Simulation summary

We ran DD-RSH-CAM on interstitial Mo (Mo_i) in rhombohedral bismuth telluride (R-3m) (remark: a lower state may be missing; a further charge may be stable; this method missed its lab check) and found that its highest thermodynamically stable charge state is 3 e and its minimum stable charge state is 0.00 e.

When interstitial Ta in Si2CN4 (Aea2) is calculated with DD-RSH-CAM (remark: a lower state may be missing; a charge may not be stable; this method missed its lab check on levels), the zero-phonon line energy E_ZPL for capture of an electron by the defect with charge 0 is 3.68 eV, the Franck–Condon shift for electron capture at charge 0 is 1.38 eV, the mean phonon energy Eph for capture of an electron by the 0 charge state is 79 meV, the S (Huang–Rhys, lower bound) for e⁻ capture at q = 0 is 17.4, the classical CC-diagram barrier to nonradiative electron trapping by a defect of charge 0 is 0.95 eV and the Eem (radiative e⁻ capture, initial charge 0) is 2.29 eV.

We ran HSE06 on interstitial Zn (Zn_i) in Ge4Se3S (P-1) (ordered alloy, chemical potentials referenced to the elemental phases) (remark: a lower state may be missing; not checked against measurements) and found that its formation energy ΔEf with the Fermi level at the center of the bandgap is 0.78 eV, its thermodynamically stable charge state at EF = E_VBM + Eg/2 is 2 e, its formation energy at the VBM for charge state +2 is -0.68 eV and its formation energy at the VBM for charge state 0 is 0.86 eV.

We ran r2SCAN on Si migration by the vacancy mechanism in zinc-blende ZnS (F-43m) (path: the lowest for long-range travel, on Zn's site, paired with a vacancy of Zn, charge 0) (remark: not checked against measurements) and found that its migration energy is 2.25 eV, its ΔVm (> 0 if the migration barrier rises under compression) is -7.2 Å3, its biaxial strain sensitivity of the activation energy for migration, (001) plane, tension positive, signed minimum over orientations is -54 meV/%, its rate of change of the diffusion barrier with equibiaxial tensile strain in the (001) plane, highest value over orientations is 145 meV/%, its smallest signed change in migration barrier per unit tensile strain over all orientations, uniaxial stress along [110] is -32 meV/% and its max. dE_m/dε over orientations (uniaxial stress ∥ [110], tensile ε > 0) is 78 meV/%.

We ran optB86b-vdW on r2SCAN geometries on Cr diffusing by the vacancy mechanism in ZrC (zirconium carbide) (Fm-3m) (occupying the Zr lattice site, associated with a missing Zr atom) and found that its Cr magnetic moment at the saddle point is 1.02 μB.

When C on O's site next to Sn on Hf's site in monoclinic HfO2 (P21/c) (charge -1, spin 1/2, on the O site with 4 Hf at a mean 2.20 Å, about C1 symmetry, nucleus: Hf with 6 O at 2.06 to 2.27 Å and 1 C at 2.28 Å, 2.28 Å from the atom with the most spin) is calculated with DD-PBE0 on HSE06 geometries (remark: this charge is never the stable one; the isotropic part lacks core polarization), the isotropic component of the ¹⁷⁷Hf hyperfine tensor is -12.7 MHz and the ¹⁷⁷Hf dipolar HFC A_dip (A∥ = A_iso + 2A_dip) is -0.60 MHz.

When a Si vacancy near the interface of SiO2 on Si(111) (8.0 Å into the Si from interface 1, at a site bonded to 4 Si) is calculated with HSE06 (remark: one site in one model; a metastable level; a nearby site is lower; a lower state of another sort isn't counted; this method missed its lab check), the E(-1/-2) − EV, with EV of amorphous SiO2 is 4.33 eV and the thermodynamic transition level (-1/-2), energy below the conduction band minimum of amorphous SiO2 is 3.14 eV.

When the bound F–vacancy pair, with the vacancy on the Ti site, in TiB2 (titanium diboride) (P6/mmm) is calculated with PBEsol on rescaled r2SCAN geometries (remark: not checked against measurements), the log10 of the vacancy concentration per host atom required to trap 50% of the F at 100 °C is -44.5, the log10 of the vacancy concentration per host atom required to trap 50% of the F at 400 °C is -25.2 and the log10 of the vacancy concentration per host atom required to trap 50% of the F at 800 °C is -16.3.

We ran r2SCAN on an O atom (bonded to 4 Zn; 2.71 Å from the defect) at an O vacancy holding one H (charge -1; as H on metal; the missing O was bonded to 1 Ga and 2 Zn; nearest metals Ga at 1.5 Å, Zn at 1.5 Å, Zn at 1.9 Å, Zn at 3.1 Å and Zn at 3.2 Å) in amorphous gallium-zinc oxide (1:5 Ga:Zn) (remark: such values missed their lab check; a learned potential made the glass; it may ionize in a larger cell; metals trap two of the electrons, and in HSE06 such forms are almost never as stable as charge +1) and found that its ¹⁷O quadrupole coupling constant (C_Q) is -1.60 MHz and its η (EFG) is 0.09.

When an O atom (of a hydroxyl; neighbours Ga at 1.92 Å (which has 5 O), Ga at 1.96 Å (3 O); H at 0.976 Å; 0.98 Å from the defect) at interstitial H (charge -1; as a hydroxyl; nearest metals Ga at 2.4 Å, Ga at 2.5 Å, Ga at 2.7 Å, Ga at 2.9 Å and Ga at 3.2 Å) in a-Ga2O3 is calculated with r2SCAN (remark: not checked against measurements; a learned potential made the glass; metals trap two of the electrons; includes a lasting rearrangement of the glass; without the cell's charged background, about 0.2 eV higher per unit of positive charge; with the core hole its sign may differ), the O 1s BE shift (initial state only) vs. mean O BE of the defect-free film is 0.56 eV and the initial-state ΔBE(O 1s) vs. the same atom without the defect is 1.65 eV.

When gaseous SbMe2(NEtMe) (name: (ethylmethylamido)dimethylantimony) is calculated with ωB97M-V//ωB97X-D3(BJ) (remark: not checked against measurements), the vertical IP is 7.74 eV and the adiabatic ionisation potential (AIP) is 7.17 eV.

We ran HSE06 on the P-vacancy pair (PGe–VSi) in zinc-blende SiGe (atomically ordered alloy, net magnetization 1 μB/cell (q = 0), 2 μB/cell (q = -1)) (remark: the spin is unsure; such values missed their lab check) and found that its ΔE_rel at q = 0, initial geometry q = -1 is 0.15 eV, its Huang-Rhys parameter for charge state 0, from the relaxed geometry of charge state -1 is 16, its energy of the effective phonon mode at charge 0, 1D configuration coordinate for the 0/-1 transition is 10 meV, its ΔE_rel at q = -1, initial geometry q = 0 is 0.18 eV, its Huang-Rhys parameter for charge state -1, from the relaxed geometry of charge state 0 is 18 and its energy of the effective phonon mode at charge -1, 1D configuration coordinate for the 0/-1 transition is 10 meV.

We ran PBEsol on HSE06 geometries on the Au-Se pair (AuSi–SeSi) in diamond cubic silicon (Fd-3m) (charge 0, spin 1/2, about Cs symmetry, nucleus: Si with 3 Si at 2.32 to 2.36 Å and 1 Au at 2.37 Å, 2.37 Å from the atom with the most spin, mean of 2 alike) (remark: not a gapped ground state in this method; sensitive to the k-mesh; the isotropic part lacks core polarization) and found that its isotropic hyperfine interaction with the ²⁹Si nucleus is -64.5 MHz and its b(²⁹Si) (A∥ = a + 2b) is -15.0 MHz.

When the Te-vacancy pair (TeP–VGa) in zinc-blende gallium phosphide (lowest-energy configuration for each charge state) is calculated with HSE06 (remark: not checked against measurements), the relaxation volume ΔV_rel of the -1 charge state, Fermi energy at the valence band edge is 1.0 Å3, the ΔV_rel (q = -1, EF = EC) is 4.2 Å3, the biaxial strain coefficient of the defect formation energy ((001) plane, tensile positive), lowest value over all orientations, charge state -1, Fermi energy at the valence-band edge is -7 meV/%, the largest (most positive) strain derivative of the formation energy among defect orientations, (001) biaxial tension, charge state -1, Fermi level at the valence band maximum is -5 meV/%, the strain derivative of the defect formation energy for uniaxial stress along [110] (tensile strain positive), charge state -1, EF at the VBM, minimum over defect orientations is -34 meV/% and the maximum strain derivative of the defect formation energy over orientations, uniaxial tension along [110], charge state -1, Fermi level at the VBM is 27 meV/%.

When V substituting for Ta in amorphous Ta50N32O18 (arithmetic mean over sites) is calculated with r2SCAN (remark: a learned potential made the glass), the V Bader charge is 1.15 e, the Bader volume of V is 10.2 Å3, the V magnetic moment is 0.6 μB and the nearest-neighbour distance from V is 2.00 Å.

We ran HSE06 on r2SCAN geometries on a Zn atom (bonded to 4 O; 3.65 Å from the defect) at interstitial H (charge -1; as H on metal; nearest metals Zn at 1.7 Å, Zn at 1.8 Å, Zn at 1.9 Å, Ga at 3.5 Å and In at 3.5 Å) in amorphous In-Ga-Zn oxide (In:Ga:Zn = 2:1:3) (remark: such values missed their lab check; a learned potential made the glass; usually not the lowest form at this charge; includes a lasting rearrangement of the glass; the sign means little, as η is near 1) and found that its nuclear quadrupole coupling constant C_Q of ⁶⁷Zn is -16.9 MHz.

We ran r2SCAN+rVV10//rev-vdW-DF2 on SiH3 adsorbed on Ni-terminated δ-Ni2Si(100) (axes b < a < c) precovered with 2.9 PF3 per nm² (1.05 nm² cell) (remark: the same calculation in rev-vdW-DF2 missed its lab check on clean surfaces; the layer rearranges into a higher form than its reference, and a lower one may exist) and found that its ΔEf [SiH4(g)/H2(g) reference] is -1.84 eV and its change in adsorbate binding energy from the clean surface (positive = weakened, negative = strengthened) is 0.35 eV.

We ran PBEsol ΔSCF on r2SCAN geometries on a Mo atom (bonded to 1 O at 2.47 Å, 1 Cl at 2.48 Å and 9 Mo at 2.53 to 3.23 Å; bonded to the added Cl; in the electrode's outer plane) at interstitial Cl (2.2 Å into the amorphous Al2O3 from the electrode's outer plane) in a stack of Mo(110)–amorphous Al2O3–Mo(110) junction with O added at an areal density of 6.2 nm⁻² (remark: atoms' shifts narrowly missed their lab check; one small model of the interface; the stack has a lower, rebuilt form; includes a wider rearrangement of the stack) and found that its ΔEB(Mo 3d) relative to the same atom in the defect-free system is -0.38 eV, its initial-state term of ΔEB(Mo 3d) relative to the same atom in the defect-free model is -0.37 eV and its final-state relaxation contribution to the Mo 3d BE shift vs. the same atom with no defect is -0.01 eV.

We ran transition-state theory on r2SCAN+rVV10 on Re/Cu(110) (single adatom) (remark: this method missed its lab check on barriers; the adatom is metastable, as it's lower once it enters or rearranges the surface; functionals disagree on its spin; the prefactor is assumed, and may be tenfold off) and found that its exchange rate per path with a surface atom at 25 °C is 6.2e+10 s⁻¹ and its exchange rate per path with a surface atom at 100 °C is 1.4e+11 s⁻¹.

When a single Hf adatom at an A step (with a square microfacet) of Pt(111) is calculated with transition-state theory on RPBE with PBEsol's prefactor (remark: the same calculation in r2SCAN+rVV10 missed its lab check on barriers; the adatom is metastable, as it's lower once it enters or rearranges the surface), the hop-over (roll-over) step-descent rate per path at 25 °C is 8.1e-06 s⁻¹, the hop-over (roll-over) step-descent rate per path at 100 °C is 0.025 s⁻¹, the hop-over (roll-over) step-descent rate per path at 250 °C is 250 s⁻¹ and the hop-over (roll-over) step-descent rate per path at 400 °C is 40000 s⁻¹.

When a homoepitaxial Ru adatom at the A step of Ru(0001) (square microfacet, W in every third edge site) is calculated with transition-state theory on PBEsol (remark: the same calculation in r2SCAN+rVV10 missed its lab check on barriers; the added element's arrangement is assumed), the hop-over (roll-over) step-descent rate per path at 25 °C is 7.1e-06 s⁻¹, the hop-over (roll-over) step-descent rate per path at 100 °C is 0.026 s⁻¹, the hop-over (roll-over) step-descent rate per path at 250 °C is 290 s⁻¹ and the hop-over (roll-over) step-descent rate per path at 400 °C is 51000 s⁻¹.

When the protonolysis reaction Ti(NH2)3I(g) + NH3(g) → Ti(NH2)4(g) + HI(g) is calculated with CCSD(T)//ωB97X-D3(BJ) (remark: the same calculation in ωB97M-V missed its lab check on transition metals' reaction enthalpies), the enthalpy change of the reaction at 298 K is 95.6 kJ/mol.

We ran HSE06 on W on In's site next to a vacancy of Zn in InGaZnO4 (P2/m) (Ga and Zn ordered in rows, charge 0, spin 1/2, on the In site with 6 O at a mean 2.19 Å, about C1 symmetry, nucleus: Zn with 5 O at 1.96 to 2.18 Å, 3.19 Å from the atom with the most spin) (remark: sensitive to the k-mesh; rough, as it's sensitive to the k-mesh; the isotropic part lacks core polarization) and found that its a_iso(⁶⁷Zn) is 22.8 MHz and its Zn-67 anisotropic HFCC A_dip (A∥ = A_iso + 2A_dip) is 0.30 MHz.

When the reaction Si-N + H2 → Si-H + H-N of one molecule with one Si-N bond in Hf2Si2O5N2 (amorphous) (one reaction site picked for a low-lying product, bond length 1.78 Å, first shell of the attacked Si: 3 O and 1 N, of the leaving N: 3 Si at 116° and 120° to the bond) is calculated with r2SCAN on r2SCAN+rVV10 geometries (remark: not checked against measurements; a learned potential made the glass; the search is unsure in glasses with a metal), the energy of the unreacted molecule adjacent to the bond vs. the isolated molecule and guest-free glass is 0.46 eV.